Simulation summary

Within r2SCAN, Sc$_4$RhPt$_2$ [R$\bar{3}$m, #166] is found to have a modulus of elasticity in shear of 52.4 GPa, a modulus of elasticity of 138 GPa, a transverse contraction ratio of 0.31, a theoretical density of 8.32 g/cm3, an incompressibility K of 122 GPa and a universal elastic anisotropy index of 0.46.
MoCr$_2$Ga [Ama2, #40] was studied in r2SCAN, where its modulus of elasticity in shear equals 102 GPa, its modulus of elasticity equals 242 GPa, its transverse contraction ratio equals 0.19, its theoretical density equals 8.15 g/cm3, its incompressibility K equals 131 GPa and its universal elastic anisotropy index equals 0.10.
Within r2SCAN, BaNiIr$_2$ [R$\bar{3}$m, #166] is found to have a modulus of elasticity in shear of 42.5 GPa, a modulus of elasticity of 112 GPa, a transverse contraction ratio of 0.32, a theoretical density of 10.5 g/cm3, an incompressibility K of 95.0 GPa and a universal elastic anisotropy index of 8.0.
Within r2SCAN, Hf$_2$Ni$_3$P$_3$ [Pnma, #62] is found to have a modulus of elasticity in shear of 97.1 GPa, a modulus of elasticity of 249 GPa, a transverse contraction ratio of 0.28, a theoretical density of 9.53 g/cm3, an incompressibility K of 190 GPa and a universal elastic anisotropy index of 0.14.